Computed values

ScPt4Al3 [R-3m], (11-20) surface, 6.4 Å film by MACE-MPA-0 (machine-learned potential) => surface energy per unit area 1.2 J m-2
AuLaPdSn₂ [P2₁/m], (010) face, 9.2 Å slab by PET-OMat-S (machine-learned potential) => surface energy per unit area 0.8 J m-2
ZnTe [F-43m], (110) surface, 12.8 Å film by optB86b-vdW (remark: doubtful: it includes the strain energy of another functional's geometry) => surface energy per unit area 0.4 J m-2; vs measured: surface energy = 0.56 J/m² ((110) face, fracture energy, fracture experiments)
NbRh₃ [Pm3̄m], (311) face, 4.6 Å slab by PBEsol => surface energy per unit area 3.0 J m-2
Cd₂Se₃Zn [Cmc2₁], (110) face, 12.3 Å slab by PBEsol+D3 (remark: doubtful: it includes the strain energy of another functional's geometry) => surface energy per unit area 0.5 J m-2
WMoRu6 [P-3m1], (10-11) surface, 8.3 Å film by HSEsol (remark: doubtful: it includes the strain energy of another functional's geometry) => surface energy per unit area 3.4 J m-2
Ba₂Ca₃Sr₂ [P1̄], (010) face, 17.0 Å slab by r2SCAN+SOC (remark: doubtful: it includes the strain energy of another functional's geometry) => surface energy per unit area 0.4 J m-2
Sr2PdAuIn4 [Amm2], (010) surface, 11.4 Å film by PBEsol => surface energy per unit area 0.9 J m-2
CoPd₂ [I4/mmm], (001) face, 16.6 Å slab by PBEsol => surface energy per unit area 1.8 J m-2
CaAlF6 [Fm-3m], (001) surface, 12.1 Å film by SevenNet-0 (machine-learned potential) => surface energy per unit area 0.2 J m-2
Ag₂Se₂SnTe [Cmc2₁], (010) face, 11.3 Å slab by r²SCAN => surface energy per unit area 0.2 J m-2
CrRh₂Te₄ [C2/m], (110) face, 3.8 Å slab by SevenNet-0 (machine-learned potential) => surface energy per unit area 0.4 J m-2
Mg4PdZn2 [R-3m], (0001) surface, 7.2 Å film by LDA (remark: doubtful: it includes the strain energy of another functional's geometry) => surface energy per unit area 0.9 J m-2
Ag₂CoCu₂ [I4/mmm], (101) face, 8.1 Å slab by r²SCAN => surface energy per unit area 1.6 J m-2
Sc5Si3 [I4/mcm], (101) surface, 11.9 Å film by optPBE-vdW (remark: doubtful: it includes the strain energy of another functional's geometry) => surface energy per unit area 1.4 J m-2
SrCaAg [C2/m], (110) surface, 16.1 Å film by HISS (remark: doubtful: it includes the strain energy of another functional's geometry) => surface energy per unit area 0.6 J m-2